Calculated properties

Formula	Case	Method	Remark	Result
Pbcn ZrO2 (111) slab in vacuum (3 cation layers)	5.0 x 5.6 x 5.2 Å reference cell for hkl, uncovered surfaces	r2SCAN+rVV10	this method missed its lab check; the Pbcn crystal isn't quite a minimum; the film left that phase as it relaxed, and what it became depends on the search	cation layer 1–2 spacing change vs. bulk (layer 1 at surface, avg. of both sides) -5.7 %
free-standing HfO2 slab (parent phase: tetragonal P42/nmc, orientation: (100), cation layers: 8)	indexing cell 3.6 × 3.6 × 5.2 Å, biaxial strain: +3%, adsorbates: none	r2SCAN+rVV10	this method missed its lab check; the film left that phase as it relaxed, and what it became depends on the search	cation layer 1–2 spacing change vs. bulk (layer 1 at surface, avg. of both sides) -38.9 %; cation layer 2–3 spacing change vs. bulk (layer 1 at surface, avg. of both sides) 43.4 %; cation layer 3–4 spacing change vs. bulk (layer 1 at surface, avg. of both sides) -31.3 %; cation layer 4–5 spacing change vs. bulk (layer 1 at surface, avg. of both sides) 38.3 %
m-Hf0.5Zr0.5O2 (-101) slab in vacuum (P21/c, 8 cation layers)	hafnium and zirconium occupying alternate planes, 1 HF added to each face of the 35 Å² cell	r2SCAN+rVV10	not checked against measurements	cation layer 1–2 spacing change vs. bulk (layer 1 at surface, avg. of both sides) -5.7 %; cation layer 2–3 spacing change vs. bulk (layer 1 at surface, avg. of both sides) 3.6 %; cation layer 3–4 spacing change vs. bulk (layer 1 at surface, avg. of both sides) 0.4 %; cation layer 4–5 spacing change vs. bulk (layer 1 at surface, avg. of both sides) 0.1 %